Calculated properties

[r2SCAN+U] ordered scheelite-type bismuth iron molybdate: hole mass (at 11° from c) = 3.1 m_e, hole mass (at 11° from the normal to the bc plane) = 6.2 m_e, hole mass (along b) = 10 m_e
[DFT (r2SCAN)] RaCrTeO6 [C2]: hole mass (along b) = 5.0 m_e, hole mass (at 5° from [10−1]) = 5.6 m_e, hole mass (at 12° from [101]) = 14 m_e
[DFT (r2SCAN)] CeIrH6 [R-3m]: hole mass (in the ab plane) = 16 m_e, hole mass (along c) = 8.2 m_e
[DFT (r2SCAN)] K₂Na₃InO₄ [Pnnm]: hole mass (along b) = 4.6 m_e, hole mass (along c) = 6.0 m_e, hole mass (along a) = 16 m_e
[DFT (r2SCAN)] Nb₂O(PO₄)₂ [Cmce]: hole mass (along b) = 2.5 m_e, hole mass (along a) = 13 m_e, hole mass (along c) = 34 m_e
[r2SCAN+rVV10] KSnS3 [P-1]: hole mass (at 2° from [111]) = 0.85 m_e, hole mass (at 13° from [01−1]) = 6.3 m_e, hole mass (at 16° from a) = 14 m_e
[r2SCAN+rVV10] YAgTeS [P2₁]: hole mass (along b) = 0.33 m_e, hole mass (at 4° from the normal to the bc plane) = 0.54 m_e, hole mass (at 4° from c) = 0.88 m_e
[DFT (r2SCAN)] Rb₂BaPuF₈ [I-4m2]: hole mass (along c) = 20 m_e
[r2SCAN+rVV10] C₁₆H₂₄Br₂N₄O₂S₂ [P-1]: hole mass (at 6° from [10−1]) = 2.1 m_e, hole mass (at 6° from [101]) = 3.0 m_e
[DFT (r2SCAN)] Bi₂Ti₃(PO₄)₆ [R3]: hole mass (in the ab plane) = 12 m_e, hole mass (along c) = 28 m_e
[r2SCAN+rVV10] C₈H₁₀F₃N₃O₄ [P1]: hole mass (along a) = 3.1 m_e
[r2SCAN+rVV10] Ge5Te4S [Imm2]: hole mass (along a) = 0.097 m_e, hole mass (along c) = 0.14 m_e, hole mass (along b) = 0.56 m_e
[r2SCAN+rVV10] K₄HgBi₂ [R-3m]: hole mass (in the ab plane) = 2.2 m_e, hole mass (along c) = 4.2 m_e
[DFT (r2SCAN)] Na₂CaOsO₆ [P2₁/c]: hole mass (at 4° from the normal to the ab plane) = 5.7 m_e, hole mass (along b) = 23 m_e, hole mass (at 4° from a) = 33 m_e
[r2SCAN+rVV10] AgHP₂O₆ [C2/c]: hole mass (at 7° from the normal to the bc plane) = 2.5 m_e, hole mass (along b) = 4.5 m_e, hole mass (at 7° from c) = 8.2 m_e
[r2SCAN+rVV10] C8H18Si2 [P21/c]: hole mass (at 3° from a) = 6.3 m_e, hole mass (along b) = 12 m_e, hole mass (at 3° from the normal to the ab plane) = 15 m_e